Computed values

* MoC (space group P-6m2), calcium diffusion by exchange with a vacancy, substitutional on the Mo site, paired with V_Mo: r2SCAN (remark: this method missed its lab check) extrinsic diffusion activation energy (fixed vacancy concentration) 2.24 eV
* regular network Hf-O bond near the interface of a-SiO2 with an a-HfO2 overlayer, 0.9 Å into the amorphous HfO2 from interface 2, total charge 0, reaction: Hf-O + H2 → Hf-H + H-O: r2SCAN+rVV10 (remark: one path at one site in one model; the bonds that change differ from those named; not checked against measurements) forward barrier height 1.40 eV, reverse barrier 0.58 eV, energy change of the reaction (products minus reactants) 0.82 eV
* Ir(MeCp)(cod) adsorbed on Ir(211) precovered with 7.7 CO per nm², 1.82 nm² cell, cod: 1,5-cyclooctadiene: RPBE//rev-vdW-DF2 (remark: the same calculation in rev-vdW-DF2 missed its lab check on clean surfaces) energy of adsorption (negative = exothermic) 1.57 eV
* fivefold site of CrF3(01-12), reaction Cr(acac)* + 2 F* → Cr vacancy + CrF2(acac)(g) at a top Cr atom (originally bonded to 5 F), surface unit cell of 1.27 nm²: r2SCAN+rVV10 (remark: not checked against measurements; includes a rearrangement of the surface) desorption energy (E_des) of the etch product 7.01 eV
* adsorbed Bi cluster of size n = 5 on Rh(111), unreacted with the surface: PBEsol (remark: the same calculation in r2SCAN+rVV10 missed its lab check; a larger cell may hold a lower, longer shape) relative energy of the upright or heaped isomer with respect to the flat-lying isomer 2.92 eV
* reaction Ru(tmm)(CO)3* → Ru(CO)3* + tmm* on Ru(10-15) precovered with 2.4 tmm per nm², 1.69 nm² cell, tmm: trimethylenemethane: RPBE//rev-vdW-DF2 (remark: the barrier may be far too high, as the path may not begin at the reactant's lowest pose; the clean surface's value is doubtful) ΔΔE_TS (covered − clean, each vs. gas phase) 3.67 eV
* amorphous Ga-Zn mixed oxide with a molar Ga-to-Zn ratio of 1:2, O atom (bonded to 1 Ga and 3 Zn at 1.84 to 2.34 Å), melt-quench model no. 4, without defects: HSE06 on r2SCAN geometries (remark: such values missed their lab check; a learned potential made the glass) ¹⁷O C_Q -2.88 MHz
* CuI + SiH2Cl2 → Cu(SiHCl2) + HI (silylation, gas phase): PBE0-D3(BJ)//ωB97X-D3(BJ) (remark: not checked against measurements) reaction enthalpy ΔHr (298 K) 94.3 kJ/mol
* F-adsorbed Ag(100) (θ = 9.0 F/nm², initially adsorbate-free surface), removal of one surface atom as Ag(g), surface unit cell of 1.33 nm²: r2SCAN+rVV10 (remark: not checked against measurements; an upper bound) ΔE_removal at the most favorable site found, with any ligands drawn from the surface 3.80 eV
* amorphous indium gallium zinc oxide with an atomic ratio of In:Ga:Zn = 3:2:1, Zn atom (bonded to 4 O; to 5 O without the defect; 2.50 Å from the defect) at an O vacancy with one H 2.3 Å away (charge -1; as H on metal; the missing O was bonded to 2 In and 2 Ga; the metals nearest to the vacant site are In at 1.8 Å, Ga at 2.2 Å, In at 2.4 Å, Ga at 2.4 Å and In at 2.8 Å): r2SCAN (remark: such values missed their lab check; a learned potential made the glass; metals trap two of the electrons, and in HSE06 such forms are almost never as stable as charge +1) ⁶⁷Zn quadrupole coupling constant (C_Q) 18.8 MHz, η (EFG) 0.77
* TiN (space group Fm-3m), B step (close-packed, with a triangular microfacet) on the Ti-ended (111) surface, unreconstructed, one layer high, from the vicinal (331) surface with terraces 6.0 Å wide, lowest-energy edge termination in PBEsol at midway chemical potentials, whose least coordinated atom is Ti with 3 neighbours, with 0.67 more N atoms per period than the crystal and its terraces would have: LDA on rescaled PBEsol geometries (remark: such dipoles came out smaller than the few measured ones) step dipole per period along the edge (positive values lower the work function) 0.406 D
* regular Ga-O bond near the interface of HfO2-covered GaN(0001), 0.0 Å into the GaN from interface 1, the Ga face, (0001), of GaN against HfO2, total charge 0, reaction: among the atoms of Ga-O + H2, a step that breaks O-Hf, O-Hf, Hf-O, Hf-O, Hf-H, Hf-O, O-Hf and H-H and forms O-H, O-Hf, Hf-O, O-Hf, Hf-O, Hf-O, Hf-H and Hf-O: RPBE (remark: one path at one site in one model; a more direct path may be much lower; may include a change elsewhere in the stack; the top is that of the reactants' approach, before the bond breaks; not checked against measurements) forward barrier height 0.07 eV, reverse barrier 0.09 eV
* amorphous Ga-Zn oxide (Ga:Zn = 1:1), O atom (bonded to 2 Ga and 1 Zn at 1.83 to 1.93 Å), defect-free, quenched sample 6: HSE06 on r2SCAN geometries (remark: such values missed their lab check; a learned potential made the glass) ¹⁷O C_Q 4.40 MHz
* amorphous-phase Ga2O3, Ga atom (bonded to 5 O; 3.98 Å from the defect) at an O vacancy holding one H (charge +1; as H on metal; the missing O was bonded to 3 Ga; nearest metals Ga at 1.8 Å, Ga at 2.2 Å, Ga at 2.3 Å, Ga at 3.1 Å and Ga at 3.6 Å): HSE06 on r2SCAN geometries (remark: such values missed their lab check; a learned potential made the glass; the sign means little, as η is near 1) ⁷¹Ga quadrupolar coupling constant C_Q 12.8 MHz
* monoclinic HfO2 (space group P21/c), Y on Hf's site next to interstitial Li, charge 0, atom: Y with 7 O at 2.16 to 2.38 Å, part of the defect: HSE06 ΔSCF on r2SCAN geometries (remark: such values missed their lab check, which had only other elements) Y 3d core-level shift with respect to Y_Hf in the -1 charge state 0.33 eV
* a shorted capacitor of polar (Pca21) Hf0.5Zr0.5O2 (001) between W(110) electrodes, 8 cation planes thick, ordered alloy, bcc W strained to fit the film, abrupt single-domain model, polarization counted from cubic fluorite, with Nb in place of the metal of the electrode's first plane at its top interface, at the bottom electrode: TASK on r2SCAN+rVV10 geometries (remark: the same calculation in r2SCAN+rVV10 missed its lab check; includes any change in the interface's bonding) electron barrier change ΔΦn upon polarization switching (away from the electrode minus toward it) -0.63 eV
* 4H-SiC (space group P63mc), S on C's site next to vanadium (V, which isn't a vacancy) on Si's site, in its lowest form at each charge: DD-r2SCAN (remark: not checked against measurements) P_min (q = 0), lowest principal value of the elastic dipole tensor Pij (P > 0 for expansion) 9.8 eV, intermediate principal elastic dipole component, charge 0 (sign convention: positive = expansive) 27.0 eV, largest principal value of the elastic dipole tensor in charge state 0 (positive for lattice expansion) 27.9 eV
* GaN, niobium incorporated on the gallium sublattice (NbGa), charge 0, spin 1, about C3v symmetry, nucleus: N with 4 Ga at 1.94 to 1.96 Å, 5.07 Å from the atom with the most spin, mean of 3 alike: r2SCAN on HSE06 geometries (remark: in a test radical the isotropic part was over 25% off the all-electron value) isotropic hyperfine parameter A_iso of ¹⁴N 1.46 MHz, nitrogen-14 anisotropic hyperfine parameter (A∥ − a)/2 0.11 MHz
* amorphous Ga-Zn mixed oxide with a molar Ga-to-Zn ratio of 1:5, O atom (bonded to 1 Ga and 2 Zn; 3.59 Å from the defect) at an O vacancy holding one H (charge -1; as H on metal; the missing O was bonded to 4 Zn; nearest metals Zn at 1.6 Å, Zn at 1.8 Å, Zn at 2.1 Å, Zn at 2.3 Å and Zn at 3.1 Å): LAK on r2SCAN geometries (remark: such values missed their lab check; a learned potential made the glass; it may ionize in a larger cell; metals trap two of the electrons, and in HSE06 such forms are almost never as stable as charge +1) ¹⁷O C_Q 4.63 MHz
* ordered Ga0.5Al0.5Sb (space group P-4m2), ruthenium incorporated on the aluminum sublattice (RuAl), atomically ordered alloy: HSE06 nearest-neighbor Ru-Sb distance (charge state 0) 2.55 Å, off-center distance of the Ru dopant, charge state 0 0.08 Å, nearest-neighbor Ru-Sb distance (charge state -1) 2.56 Å, off-center distance of the Ru dopant, charge state -1 0.03 Å, nearest-neighbor Ru-Sb distance (charge state -2) 2.58 Å, off-center distance of the Ru dopant, charge state -2 0.01 Å
* single Cd adatom on a free-standing pristine 1T-TiS2 monolayer, adsorption site, 48-atom periodic sheet: r2SCAN+rVV10 work function on the side with the atom 5.25 eV
* aqueous reaction of the H2F3⁻ ion with B(OH)F-OSi(OH)3 (a model cluster for borosilicate glass) that breaks the B–O bond, microsolvated by 3 extra waters, 1 mol/L etchant, associative route: PBE0-D3(BJ)/SMD//B3LYP-D4 (remark: this method missed its lab check; no saddle was found, so a constrained structure stands in for it) ΔG_TS2 (B-O breaking + 2 H transfers, T = 25 °C, relative to the free reactants) 17.0 kJ/mol
* m-ZrO2(010) with TiN(001) top and bottom electrodes and 5.5 additional O atoms per nm², Zr atom (bonded to 7 O at 2.05 to 2.34 Å; 3.5 Å from the defect's centre; 3.2 Å into the monoclinic ZrO2(010) from the electrode's outer plane) at Y on Zr's site (2.9 Å into the monoclinic ZrO2(010) from the electrode's outer plane) in a stack: r2SCAN (remark: one small model of the interface) net atomic charge of Zr from Bader analysis of the ground state 2.69 e, electron gain Δn at the core-hole site (bands within ~1 eV of EF) 0.51
* α-cristobalite SiO2(101) with 4.9 single silanols per nm², reaction O-AlBr2* + NH3 → O-AlBr(NH2)* + HBr (co-reactant's ligand exchange; following O-H* + AlBr3 → O-AlBr2* + HBr; the grafted Al is bonded to one O and one OH of the surface), 1.63 nm² cell: HSE06-D3(BJ)//r2SCAN+rVV10 with a ωB97M-V cluster correction (remark: not checked against measurements; includes a rearrangement of the surface) E_ads before reaction (negative = bound) -1.20 eV